DFT results

r2SCAN ΔSCF on r2SCAN+rVV10 geometries gives an O atom (in OH; bonded to H, and to Si of the surface; donating an H bond to O) of reacted H2O2 (split into OH (on Si) and CH4O (with CH3 from the slab, with no bond to the surface)) on amorphous SiO2 with 4.1 Si-CH3 per nm² (coverage 0.69 per nm²) (remark: its lab check passed, but had no case like this; one small patch, and a learned potential made the glass; other products may be lower) an O 1s core-electron binding energy (CEBE) from the adsorbate-free substrate's vacuum level on a scale anchored to one measured line of 536.98 eV, a ΔE_B(O 1s) relative to the substrate line of -0.36 eV, an initial-state part of BE(O 1s) − BE(substrate O 1s) of -0.89 eV and a final-state term of ΔE_B(O 1s) relative to the substrate peak of 0.53 eV.